Calculated properties

Q: What does harmonic transition-state theory on rev-vdW-DF2 give for the reaction CH2C(CH2)CH2O* → CH2C(CH)CH2O* + H* on Ru(10-15) (remark: this method missed its lab check on barriers)?
A: The log10 of the forward rate coefficient in s⁻¹ at 200 °C is 7.9, the log10 of the forward rate coefficient in s⁻¹ at 300 °C is 8.8, the log10 of the forward rate coefficient in s⁻¹ at 400 °C is 9.4 and the lg(k_rev/s⁻¹) at 300 °C, site-normalised, unit coverages is 6.8.

Q: What does r²SCAN-D4/SMD//B3LYP-D4 give for Si-O scission by HF with H3PO4 (aqueous, SiO2 modeled as the cluster Si(OSiH3)2F-OSiH3) (associative mechanism, 3 additional explicit waters, preformed etchant complex at 1 mol/L) (remark: this method missed its lab check; the change with temperature is unreliable)?
A: The log10 of the pseudo-first-order Eyring rate constant per bond in s⁻¹ at 80 °C and 1 mol/L preassociated etchant is 2.9 and the log10 of the pseudo-first-order Eyring rate constant per bond in s⁻¹ at 160 °C and 1 mol/L preassociated etchant is 2.8.

Task: estimate the r²SCAN+rVV10 result for a shorted capacitor of polar (Pca21) Hf0.5Zr0.5O2 (111) between Ru(0001) electrodes (8 cation planes thick, ordered alloy, hcp Ru strained to fit the film, abrupt single-domain model, polarization counted from cubic fluorite, planes counted from the interface that the polarization points away from) (remark: not checked against measurements).
Answer: out-of-plane polar displacement of cations relative to anions in cation layer 1 0.16 Å, out-of-plane polar displacement of cations relative to anions in cation layer 2 0.18 Å, out-of-plane polar displacement of cations relative to anions in cation layer 3 0.18 Å, out-of-plane polar displacement of cations relative to anions in cation layer 4 0.18 Å, out-of-plane polar displacement of cations relative to anions in cation layer 5 0.18 Å and out-of-plane polar displacement of cations relative to anions in cation layer 6 0.18 Å

Task: estimate the PBEsol result for a supported Ru_5 cluster on bare TiN(111), Ti-terminated (most stable structure that is 3D or stands on the surface) (remark: the slab's magnetism may be an artefact; the heaped form may be barely stable, or a saddle).
Answer: shortest Ru-Ru bond length in the cluster 2.23 Å, nearest-neighbour distance to surface Ti 2.47 Å, Bader charge transfer from the cluster to the support (positive when the cluster loses electrons) -2.39 e, sum of the Hirshfeld spin moments of the cluster atoms 1.2 Bohr magnetons and metal–support adhesion energy of the whole cluster, with the free cluster held in its adsorbed shape (positive if bound) 12.56 eV

Q: What does PBEsol give for zinc blende Al0.67Sc0.33N with Be on 4.17% of the cation sites and O on 4.17% of the anion sites (stress-free, one quasi-random Al30Sc16Be2N46O2 cell) (remark: not checked against measurements)?
A: The a lattice parameter is 4.520 Å.

Task: estimate the rev-vdW-DF2 result for the band of the bend of SiH bonded to four Si (2 modes per cell) at the reacting site after the step Si2H6(g) → Si2H5* + H* (at an adatom and the nearest rest atom (bare Si and bare Si)) on clean Si(111)-2×2 with adatoms (1.5 nm² cell) (remark: the product may have lower forms).
Answer: intensity-weighted mean harmonic frequency 543 cm⁻¹

Q: What does PBEsol give for B4 Lu1 Ru1 (Pbam) (at the r2SCAN equilibrium geometry, lattice constants ordered c < a < b)?
A: The ballistic-limit conductance per cross-sectional area, current crossing the (111) plane is 0.272 ×10¹⁵ S/m².

Q: What does PBE0-D3(BJ)/SMD//B3LYP-D4 give for HBr-induced splitting of WO2(OH)-OWO2OH (WO3 model cluster) at its W–O bond under aqueous conditions (extra explicit H2O: 3, etchant: 1 mol/L, preassociated, pathway: metal binds incoming ligand first) (remark: this method missed its lab check; the change with temperature is unreliable; the metal has fewer neighbors than in many solids, so may react far more easily than its film; the metal may hold too few waters; ωB97M-V's barriers on metals are below measured ones; forms with a further bridge, which can be much lower, were left out)?
A: The log10 of the pseudo-first-order Eyring rate constant per bond in s⁻¹ at 80 °C and 1 mol/L preassociated etchant is 3.7.